{"formula": "hcp Ti", "case": "(101̄0) biaxial strain, ε = -2.4%", "xc": "EAM (force field)", "energy difference ΔE with respect to the unstrained lattice [meV atom⁻¹]": 12.38, "half-trace of the in-plane stress tensor (compression negative) [GPa]": -4.800}
{"formula": "hexagonal NaAcSbH", "sg": "#187", "case": "under uniaxial strain of +2% in the [0001] direction, other dimensions fixed", "xc": "r2SCAN", "energy difference ΔE with respect to the unstrained lattice [meV atom⁻¹]": 2.532, "stress along the uniaxial loading direction (positive for tension) [GPa]": 1.676}
{"formula": "cubic MgYCu₂", "sg": "#225", "case": "fixed MgYAu₂ cell", "xc": "PBEsol", "near-Fermi-level density of states (DOS, window half-width ≈ 0.2 eV) [states/eV per atom]": 0.864, "mean Fermi velocity ⟨v_F⟩ [10⁵ m/s]": 4.383, "direction-averaged Drude plasma frequency [eV]": 5.300, "(ρλ)_avg over directions [10⁻¹⁶ Ω m²]": 9.716}
{"formula": "BaSnAs", "sg": "P21/m", "xc": "r2SCAN", "calculated density [g/cm^3]": 5.583, "lattice angle β of the conventional cell [deg]": 102.3, "average Sn-site bond length (2 nearest neighbors) [Å]": 3.106}
{"formula": "LiScPtSi", "sg": "F-43m", "case": "+2% biaxial strain in the (001) plane", "xc": "WC", "calculated direct band gap [eV]": 1.546}
{"formula": "orthorhombic BiGaO₃", "sg": "#54", "case": "under uniaxial strain of +2.4% in the [001] direction, other dimensions fixed", "xc": "r2SCAN", "remark": "without LO-TO splitting", "ω_max(Γ) [1/cm]": 731}
{"formula": "trigonal CsNaZrF₆", "sg": "#149", "xc": "HSE06", "calculated direct band gap [eV]": 9.039}
{"formula": "hexagonal TaAs₂", "sg": "#181", "xc": "LDA", "remark": "doubtful", "near-Fermi-level density of states (DOS, window half-width ≈ 0.2 eV) [states/eV per atom]": 0.491}
{"formula": "orthorhombic ordered MgCl₁.₅Br₀.₅", "sg": "#25", "xc": "PET-OMat-S+D3(BJ) (machine-learned potential)", "bulk modulus [GPa]": 15}
{"formula": "cubic MgHfPtPd", "sg": "#216", "xc": "PBEsol", "calculated bandgap energy [eV]": 0.00}
{"formula": "orthorhombic ZrAgIn", "sg": "#63", "xc": "HSE06", "near-Fermi-level density of states (DOS, window half-width ≈ 0.4 eV) [states/eV per atom]": 0.561}
{"formula": "rhombohedral CaLu₂SnO₆", "sg": "#146", "xc": "LDA (VWN)", "calculated direct band gap [eV]": 3.282}
{"formula": "monoclinic ordered Sr₀.₅Ca₀.₅O₂", "sg": "#5", "case": "(001) biaxial strain, ε = +3%", "xc": "PBEsol", "remark": "without LO-TO splitting", "ω_max(Γ) [1/cm]": 863}
{"formula": "trigonal Hf₂SSe₂Te", "sg": "#156", "xc": "LDA", "volume [A^3/atom]": 23.6}
{"formula": "monoclinic LaAuInGa₂", "sg": "#5", "xc": "PBEsol", "volume [A^3/atom]": 21.6}
{"formula": "orthorhombic ZnPb₄SSe₄", "sg": "#44", "xc": "SCAN", "calculated bandgap energy [eV]": 0.34}
{"formula": "HfZrTiTeO5", "sg": "P1", "xc": "r2SCAN+D3(BJ)", "calculated density [g/cm^3]": 5.677, "average nearest-neighbor distance [Å]": 2.089, "lattice parameter along the a axis [Å]": 5.629, "lattice constant b [Å]": 5.674, "lattice parameter c [Å]": 5.887, "average O-site bond length (3 nearest neighbors) [Å]": 2.054}
{"formula": "InGaPAs", "sg": "P3m1", "xc": "r2SCAN", "elastic modulus C33 [GPa]": 154.2, "elastic modulus C44 [GPa]": 31.77, "isotropic Poisson ratio (VRH)": 0.263, "H_V (empirical estimate) [GPa]": 5.903, "speed of sound (longitudinal, polycrystalline) [km s⁻¹]": 4.946, "polycrystalline shear wave velocity [km s⁻¹]": 2.804}
{"formula": "Ru", "case": "ε_[0001] = -1.5%, uniaxial", "xc": "PBEsol", "lowest optical-branch frequency at the BZ center (negative for an imaginary mode) [1/cm]": 207.2}
{"formula": "ZrRu2Sn", "sg": "Fm-3m", "xc": "PBEsol+DMFT", "maximum long-time d-shell magnetic moment in the paramagnetic phase [Bohr magnetons]": 0.065, "largest unscreened (instantaneous) d-shell local moment [Bohr magnetons]": 1.439}
{"formula": "monoclinic SrO₂", "sg": "#15", "case": "(001) biaxial strain, ε = -2.25%", "xc": "PET-OMat-S (machine-learned potential)", "energy difference ΔE with respect to the unstrained lattice [meV atom⁻¹]": 6.135, "half-trace of the in-plane stress tensor (compression negative) [GPa]": -2.835}
{"formula": "tetragonal ordered GaAs₀.₅Sb₀.₅", "sg": "#115", "xc": "r2SCAN", "calculated direct band gap [eV]": 0.392, "measured": "GaAs0.5Sb0.5 (alloy, F-43m): band gap 0.81 eV"}
{"formula": "CrMn2Ni", "sg": "Fm-3m", "case": "+2.4% biaxial strain in the (001) plane", "xc": "PBEsol+SOC", "remark": "doubtful", "near-Fermi-level density of states (DOS, window half-width ≈ 0.2 eV) [states/eV per atom]": 1.084, "maximum spin magnetic moment on a single atom [Bohr magnetons]": 2.504, "maximum magnitude of the site-projected orbital moment [Bohr magnetons]": 0.043}
{"formula": "rhombohedral ordered Li₂S₀.₅Se₀.₅", "sg": "#166", "xc": "PBEsol", "remark": "without LO-TO splitting", "ω_max(Γ) [1/cm]": 408}